Calculated properties

| formula | case | functional | remark | initial-state Zn 1s core-level shift (CLS) from the mean Zn binding energy in the defect-free film [eV] | initial-state zinc 1s core-electron binding energy minus that of the same atom without the defect [eV] |
|---|---|---|---|---|---|
| low-density non-crystalline InGaZnO4 (mass density 5.24 g/cm³) | Zn atom (with a share of the trapped electrons; neighbours O at 1.92 and 1.95 Å; nearest metal In at 2.53 Å; 2.09 Å from the defect) at an O vacancy (charge 0; the missing O was bonded to 2 In and 1 Zn; nearest metals In at 1.8 Å, Zn at 2.1 Å, In at 2.5 Å, Ga at 3.1 Å and Ga at 3.6 Å) | r²SCAN | not checked against measurements; a learned potential made the glass; with the core hole its sign may differ | 1.33 | 0.75 |